First-principles data

formula; case; theory; remark; result
Σ21 coincidence site lattice (4-21)[11-2] symmetric tilt boundary in face-centred cubic Rh; -; r2SCAN; not checked against measurements; separation energy 4.01 J m-2
low-density amorphous structure of InGaZnO4 at 5.53 grams per cubic centimetre; "In atom (bonded to 6 O; 2.69 Å from the defect) at interstitial H (charge -1; as a hydroxyl; nearest metals In at 2.5 Å, In at 2.7 Å, Zn at 2.7 Å, In at 2.7 Å and In at 2.9 Å)"; HSE06 on r2SCAN geometries; "such values missed their lab check, which had only other elements; a learned potential made the glass; metals trap two of the electrons, and in HSE06 such forms are almost never as stable as charge +1; includes a lasting rearrangement of the glass"; QCC C_Q for In-115 157 MHz
alpha-quartz silica; aluminum–vacancy defect pair (Al_Si–v_O), charge 0, spin 1/2, about C1 symmetry, nucleus: O with 2 Si at 1.60 to 1.62 Å, 1.6 Å from the atom with the most spin, the higher in isotropic coupling's size of 2 such; HSE06; this charge is never the stable one; "Fermi contact hyperfine coupling a_iso of ¹⁷O -74.0 MHz; anisotropic part b of the ¹⁷O hyperfine interaction (A∥ = a_iso + 2b) -8.49 MHz; ¹⁷O C_Q -5.53 MHz; EFG asymmetry parameter η 0.10; Voronoi atomic spin population ρ 0.057 electrons; integrated s spin density inside the atomic PAW sphere 0.008 electrons"
monoclinic hafnium oxide; iron substitutional on hafnium (Fe_Hf), net spin 4 μB at charge 0 and 5 μB at charge -1; DD-r2SCAN; the spin is unsure; "mass-weighted displacement ΔQ between charge states 0 and -1 2.52 amu^½ Å; largest single-atom relaxation between charge states 0 and -1 0.18 angstrom"
Br_Ru in Ru(10-11) (site depth 4.4 Å); -; BEEF-vdW on rescaled rev-vdW-DF2 geometries; the same calculation in rev-vdW-DF2 missed its lab check on pure metals; ΔE for host + HBr(g) → host with Br replacing one Ru + ½ H2(g) + Ru(s) 4.33 eV
amorphous Al2O3 with 7.2×10¹⁴ OH/cm²; full inhibitor layer of acetylacetone (enol) (bound by Hacac + OH* → C5H7O2* + H2O), 1.11 nm² cell, 3.6 molecules per nm²; optB88-vdW//r2SCAN+rVV10; "r2SCAN+rVV10 missed its lab check on layers' densities and losses; one patch of a glass that a learned potential made; the slab has a lower form"; "mean reaction energy, ΔE_rxn, per molecule -0.41 eV; reaction energy of re-inserting the least stable molecule into the layer -0.04 eV"
Mo(110) (clean surface); ordered monolayer of the carboxylic acid C19H38O2 (R-COOH → RCOO* + ½ H2, R = octadecyl), 3.58 molecules per nm², 1 per cell; BEEF-vdW on rev-vdW-DF2 geometries; not checked against measurements; WF of the uncoated surface 4.79 eV
bare (111) face of copper; "reaction HfCp(NMe2)3 → Hf(C5H5)(NMe2)2* + NMe2* (HfCp(NMe2)3 = (cyclopentadienyl)tris(dimethylamido)hafnium) at a full inhibitor layer of ethanethiol (bound by EtSH → C2H5S* + ½ H2; 6.1 per nm²), less one molecule per cell,, 1.48 nm² cell, gas at 10 Pa"; transition-state theory on optB88-vdW//r2SCAN+rVV10; "not checked against measurements; a surface atom is drawn up, over an unknown barrier; from a constrained structure, not a true saddle; with estimated vibrations"; log10 of the forward rate constant from the adsorbed state (s⁻¹) at 250 °C -14.9
surface reaction MoF2* + H* → MoF* + HF* on the Si-terminated Mo3Si(110) surface; -; rev-vdW-DF2; this method puts whole depositions too far uphill; reaction energy with each species adsorbed separately 0.54 eV
gas-phase reaction MnCp(CO)2(N2) → MnCp(CO)(N2) + CO; -; r2SCAN-D4//PBE0-D3(BJ); this method missed its lab check; ΔH_diss(298 K) of the bond 212.4 kJ mol⁻¹
charge-compensated V-doped polar orthorhombic ZrO2 (Pca2_1) with V on 12.5% and vacancies on 3.12% of the cation sites; stress-free, one quasi-random Zr27V4O64 cell, uniform polarization reversal with oxygen crossing the cation planes, through Pbcm; HSE06 on r2SCAN+rVV10 geometries; not checked against measurements; energy barrier for polarization reversal 175.8 meV per formula unit